Calculated properties

| Compound | Symmetry | System | Functional | Remark | Result |
|---|---|---|---|---|---|
| Sr3VPO8 | R3m | - | r2SCAN meta-GGA | - | density 4.477 g/cm³; mean distance to the nearest neighbour 1.823 Å; lattice constant a 5.507 Å; lattice constant c 20.03 Å; mean distance from V to its 4 nearest neighbours 1.704 Å; mean distance from P to its 4 nearest neighbours 1.549 Å |
| IrNiSi4 | R-3m | (11-20) surface, 5.9 Å film | GGA-PBEsol | - | surface energy 1.56 J/m² |
| Y$_2$GeCl$_2$ | R$\bar{3}$m | - | r2SCAN+D3(BJ) | - | calculated band gap 0.31 eV |
| CeFe2P2 | I4/mmm | - | HSE06 hybrid DFT | - | calculated band gap 0.00 eV |
| ScMn2C2 | Fddd | - | HSE12s | - | density of states within about 0.4 eV of the Fermi level 0.227 states/eV per atom |
| (110)-oriented Ag$_2$ClBr surface | I$\bar{4}$2d | 10.6 Å film | MS2 | - | calculated band gap 1.77 eV |
| WCo$_2$Al | P4/mmm | - | EAM (force field) | - | bulk modulus 132 GPa |
| HfZrTi2As2 | I4mm | neutral As-on-Zr antisite, 30-atom cell, from the pure elements | SOGGA11 | doubtful: it includes the strain energy of another functional's geometry | formation energy 3.53 eV |